DFT results

With r²SCAN+rVV10, we obtain for Pb₂SnC₂ (Imm2) a computed band gap of 0.00 eV.
With r²SCAN+SOC, we obtain for NpI₃ (P6₃/m) (remark: not the ground state) a computed band gap of 0.92 eV.
With LC-ωPBE, we obtain for Ca2Ti2SnO8 (C2/m) a computed band gap of 10.38 eV.
With GW (G0W0 from HSE06), we obtain for LaAlP₂O₆ (R-3m) (at 10 GPa) a computed band gap of 5.19 eV.